AlAs, B-on-Al substitution (B(Al)), in the growth that favours it most, with chemical potentials relative to the elements of -0.24 eV for B and -1.25 eV for Al by r2SCAN with HSE06 band edges (remark: not checked against measurements) -> formation energy with Fermi level at valence band top (charge 0) 1.27 eV, formation energy with Fermi level at valence band top (charge -1) 3.79 eV, formation energy with Fermi level in mid gap 1.27 eV
Pd5HgP (space group P4/mmm, No. 123), r2SCAN structure by r2SCAN + Boltzmann transport with a constant mean free path (remark: not checked against measurements) -> transverse orbital magnetoresistance Δρ/ρ (averaged over three axes, with field times mean free path at 100 T nm) 1.4 %, transverse orbital magnetoresistance Δρ/ρ (averaged over three axes, with field times mean free path at 1000 T nm) 43 %, longitudinal orbital magnetoresistance Δρ/ρ (averaged over three axes, with field times mean free path at 100 T nm) 0.71 %, longitudinal orbital magnetoresistance Δρ/ρ (averaged over three axes, with field times mean free path at 1000 T nm) 18 %
CH3N adsorbate on W(110) by rev-vdW-DF2 -> shortest bond from adsorbate N to surface W 2.10 Å, C-H bond length within the adsorbate 1.10 Å, C-N bond length within the adsorbate 1.47 Å
Zr5CuSb3 (space group P63/mcm, No. 193), r2SCAN structure by r²SCAN -> product ρλ of resistivity and mean free path (constant mean free path, along a) 42.3 ×10⁻¹⁶ Ω m², product ρλ of resistivity and mean free path (constant mean free path, along c) 12.5 ×10⁻¹⁶ Ω m², product ρλ of resistivity and mean free path (constant mean free path, from the conductivity's mean over directions) 23.6 ×10⁻¹⁶ Ω m²
aqueous scission of the silicon–germanium bond in Si(GeH3)(OH)2-GeH3 (a molecular model for SiGe) by HF in the presence of H3O⁺, 3 further explicit waters, etchant at 1 mol/L, its parts already together, associative path by PBE0-D3(BJ)/SMD//B3LYP-D4 (remark: this method missed its lab check; the change with temperature is unreliable; ωB97M-V's barriers for Ge and SiGe are far above those from measured etch rates) -> log10 of the Eyring rate per bond in s⁻¹ (80 °C, 1 mol/L of preassociated etchant) -0.4
Sb_Si in IrSi(011) (Si termination, depth 2.7 Å), axes b < a < c by r2SCAN+rVV10 on rescaled rev-vdW-DF2 geometries (remark: the same calculation in rev-vdW-DF2 missed its lab check on pure metals) -> substitution energy (Sb taken from gaseous SbH3 minus 3/2 H2, Si returned to solid Si) 0.18 eV
gas-phase dissociative electron attachment e⁻ + SnMe3(iPr) → SnMe3 + iPr⁻ by PBE0-D3(BJ)//ωB97X-D3(BJ) (remark: not checked against measurements) -> thermochemical threshold energy at 0 K 2.91 eV
pristine Cu(111), C atom (bonded to O and W, and to Cu of the surface; one of 2 alike) of intact adsorbed W(CO)6, coverage 1.14 per nm² by r2SCAN+rVV10 (remark: at best metastable, as a reacted form is lower) -> bond length C-O 1.18 Å, bond length C-W 2.21 Å, bond length C-Cu (to the surface) 1.97 Å, height above the adsorbate-free surface's top heavy atom 1.9 Å